Simulation summary

Q: What does HSE06 (relaxed in HSE06) + transition-state theory with r2SCAN prefactors give for an O vacancy holding two H in amorphous Ga-Zn oxide (Ga:Zn = 1:5) (site-averaged) (remark: a learned potential made the glass; not checked against measurements)?
A: The log10 hopping rate [s⁻¹], easiest (lowest-Ea) H hop among metals, charge 0, 100 °C is 3.1, the log10 hopping rate [s⁻¹], easiest (lowest-Ea) H hop among metals, charge 0, 250 °C is 6.0 and the log10 hopping rate [s⁻¹], easiest (lowest-Ea) H hop among metals, charge 0, 400 °C is 7.6.